| compound | space group | system | functional | remark | result |
|---|---|---|---|---|---|
| initially bare Mo(110), after adsorbing 3.6 S per nm² | - | removal of one surface atom as Mo(g), 0.84 nm² cell | RPBE//r²SCAN+rVV10 | not checked against measurements; an upper bound | removal energy (at the easiest site found, with any ligands taken from the surface) 6.65 eV |
| aqueous-phase deprotonation reaction C5H10NO2⁺ → C5H9NO2 + H⁺ | - | ligand, in any protonation state: L-prolinate | ωB97M-V/SMD//B3LYP-D4 with 12 explicit outer waters | the method's mean absolute error on like measurements is 1.1 log units | pKa at 25 °C 0.5; standard Gibbs energy of reaction at 25 °C 2.7 kJ/mol |
| the reaction RuO(Cp)* → RuO* + (Cp)* on Ru(0001) | - | - | harmonic transition-state theory on optB88-vdW//rev-vdW-DF2 | the same calculation in rev-vdW-DF2 missed its lab check on barriers; only an estimate, as no saddle converged | log10 of the forward rate constant in s⁻¹ (200 °C) 4.8; log10 of the forward rate constant in s⁻¹ (300 °C) 6.1; log10 of the forward rate constant in s⁻¹ (400 °C) 7.1; log10 of the backward rate constant in s⁻¹ (300 °C, per site at unit coverages) 4.4 |
| gas-phase reaction SiH(CH3)3 → Si(CH3)3 + H | - | - | a collision-limit estimate on PBE0-D3(BJ) with Lindemann falloff | not checked against measurements | log10 of an upper bound on the rate constant in s⁻¹ (300 °C, in 100 Pa of N2) -17.1 |
| gas-phase reaction cyclo[C(C(CH2)(CH3))CHCHC(CH3)CHCH] → cyclo[C(C(CH2)2)CHCHC(CH3)CHCH] + H | - | - | r²SCAN-D4//PBE0-D3(BJ) | - | reaction enthalpy at 298 K 343.8 kJ/mol |
| aqueous Ge(OH)F2-OGe(OH)3 + HF2⁻ reaction (Ge–O cleavage, GeO2 cluster model) | - | 3 added explicit waters, c(etchant) = 1 mol/L, along the associative path | ωB97M-V/SMD//B3LYP-D4 | this method missed its lab check | Gibbs energy barrier at 25 °C (largest rise from the reactants or any minimum reached first, even off the path) 39.0 kJ/mol; log10 of the Eyring rate per bond in s⁻¹ (25 °C, 1 mol/L of etchant) 6.0 |
| Co | P63/mmc | free-standing 0.2 nm thick (0001) film, 1 atomic layer | r²SCAN on rescaled PBEsol geometries | - | density of states at the Fermi level 2.24 states/(eV atom) |
| clean Pd(111) | - | Cl atom (bonded to 3 Pd of the surface) of the adsorbed product of the step MoO2Cl2 → MoO2Cl* + Cl*, at a coverage of 0.95/nm² | r²SCAN ΔSCF on r²SCAN+rVV10 geometries | its lab check passed, but had no case like this; the product may have lower forms | core-level Cl 2p3/2 binding energy (from the Fermi level, calibrated to one measured line) 197.95 eV |
| α-alumina | - | C(Al) center, C3 geometry, q = 0 | HSE06 at r²SCAN's lattice | - | mean distance from C to 3 O neighbours (for the defect's C) 1.396 Å |
| isolated neutral B–Cu diatomic system | - | lowest-lying state found, measured from the free-atom dissociation limit | scalar-relativistic CCSD(T) | not checked against measurements | interaction energy (1.4 Å apart) 0.639 eV; interaction energy (1.5 Å apart) -0.795 eV; interaction energy (1.6 Å apart) -1.663 eV |
| c-C(CH2CH3)(O)CHCHCHCH/Ir(211) | - | - | RPBE//rev-vdW-DF2 | the same calculation in rev-vdW-DF2 missed its lab check | formation energy (against CH4(g), H2O(g) and H2(g)) 7.42 eV |
| reaction Ni(CH2CCH2)(Cp)* → Ni(Cp)* + CH2CCH2* on Ni-terminated δ-Ni2Si(100) (axes b < a < c) | - | - | optB88-vdW//rev-vdW-DF2 | the same calculation in rev-vdW-DF2 missed its lab check | activation barrier from the adsorbed reactant 0.36 eV |
| bulk crystalline InF3 | R-3c | etch reaction InF3(s) + HCl(g) → InF2Cl(g) + HF(g) | RPBE//r²SCAN+rVV10 | only r2SCAN+rVV10 has a lab check's verdict | overall reaction energy per atom removed 1.35 eV |
| Sc5Rh2In4 | Pbam | r²SCAN meta-GGA geometry, axes labelled b, a, c from longest to shortest | r²SCAN + SOC + Boltzmann transport with a constant mean free path | not checked against measurements | transverse orbital magnetoresistance Δρ/ρ (averaged over three axes, with field times mean free path at 100 T nm) 4.5 %; transverse orbital magnetoresistance Δρ/ρ (averaged over three axes, with field times mean free path at 1000 T nm) 87 %; longitudinal orbital magnetoresistance Δρ/ρ (averaged over three axes, with field times mean free path at 100 T nm) 1.0 %; longitudinal orbital magnetoresistance Δρ/ρ (averaged over three axes, with field times mean free path at 1000 T nm) 12 % |
| aqueous conversion of [Si(C2O4)(OH)4]²⁻ (octahedral, singlet, ligand bound by 2 carboxyl O) to [SiO(C2O4)(OH)2]²⁻ (tetrahedral, singlet, ligand bound by 1 carboxyl O) | - | balanced by liquid water; ligand, in any protonation state: oxalate | PBE0-D3(BJ)/SMD//B3LYP-D4 with no outer waters | not checked against measurements | standard Gibbs energy change at 25 °C 3.8 kJ/mol |
| hafnium oxide | P2_1/c | baddeleyite-type, a < b < c setting, β = 100°, fully relaxed uniaxial tension in the [001] direction | DFT (r2SCAN) | - | strain energy (at 7.8% tensile strain) 50.9 meV/atom |
| Cl-covered Si(001)-2×1 | - | reaction GeCl2(g) + Cl* → GeCl3* (insertion in a surface bond) at a surface Si atom, 2.36 nm² cell | transition-state theory on rev-vdW-DF2//r²SCAN+rVV10 | not checked against measurements | log10 of the rate of crossing the barrier in s⁻¹ (from the gas at 1 Torr, per free site, 400 °C) -3.8; log10 of the rate of crossing the barrier in s⁻¹ (from the gas at 1 Torr, per free site, 600 °C) -2.6; log10 of the rate of crossing the barrier in s⁻¹ (from the gas at 1 Torr, per free site, 800 °C) -1.8; log10 of the rate of crossing the barrier in s⁻¹ (from the gas at 1 Torr, per free site, 1000 °C) -1.3; log10 of the rate constant of crossing the barrier in s⁻¹ (from the adsorbed state, 400 °C) 5.2; log10 of the rate constant of crossing the barrier in s⁻¹ (from the adsorbed state, 600 °C) 6.6 |
| BaPt2 | Fd-3m | r2SCAN-relaxed structure | HSE06 + Boltzmann transport with a constant mean free path | not checked against measurements | transverse orbital magnetoresistance Δρ/ρ (averaged over three axes, with field times mean free path at 100 T nm) 2.6 %; transverse orbital magnetoresistance Δρ/ρ (averaged over three axes, with field times mean free path at 1000 T nm) 130 %; longitudinal orbital magnetoresistance Δρ/ρ (averaged over three axes, with field times mean free path at 100 T nm) 1.2 %; longitudinal orbital magnetoresistance Δρ/ρ (averaged over three axes, with field times mean free path at 1000 T nm) 33 % |
| zincblende boron phosphide | - | O(P) center, uncharged, spin magnetic moment 1 μB | DFT (r2SCAN) | - | distance from O to B (the 3 nearest B) 1.64 Å; stretching force constant between O and B (the 3 nearest B) 1.5 eV/Å²; distance from O to B (the 4th nearest B) 2.69 Å; stretching force constant between O and B (the 4th nearest B) 0.8 eV/Å² |
| amorphous SiO2 with 4.1 OH per nm² | - | Cl atom (bonded to Mo; one of 4 alike) of intact adsorbed MoOCl4, coverage 0.69 per nm² | PBEsol ΔSCF on r²SCAN+rVV10 geometries | its lab check passed, but had no case like this; one small patch, and a learned potential made the glass; the surface is metastable, as it has a lower form | core-level Cl 2p3/2 binding energy (from the vacuum level of the adsorbate-free surface, calibrated to one measured line) 204.76 eV |
| gaseous RhClBr | - | name: bromochlororhodium | ωB97X-D3(BJ) | - | zero-point energy 0.049 eV |
| ditungsten nitride | I4_1/amd | randomly distributed Cl_N substitutional defects, 9% of N sites, equivalent to 3.1 per 100 total lattice sites | DFT (PBEsol) | a cell changed shape, which a film might not allow | density of states at the Fermi level 0.53 states/(eV atom) |
| SiClF adsorbed on Co/Si-terminated CoSi(100) | - | - | rev-vdW-DF2 | this method missed its lab check | formation energy (against HF(g), SiH4(g), HCl(g) and H2(g)) -2.88 eV |
| interstitial H near the Si(001)/Si3N4 interface | - | 8.5 Å into Si, measured from interface 1, 2 Si bonds (q = +1), 1 Si bonds (q = -1) | TASK | one site in one model; a metastable level in HSE06; the same calculation in HSE06 missed its lab check | transition level above valence band of Si (+1/0) 0.73 eV; transition level above valence band of Si (0/-1) 0.63 eV |